{"compound": "CF3C(O)CC(O)CFO on the (111) surface of copper", "method": "rev-vdW-DF2", "shortest adsorbate-to-substrate O–Cu bond distance [Å]": 2.03, "shortest adsorbate-to-substrate C–Cu bond distance [Å]": 2.06, "maximum O–C bond distance in the adsorbate [Å]": 1.32, "maximum C–F bond distance in the adsorbate [Å]": 1.36, "longest C–C bond in the adsorbed species [Å]": 1.55}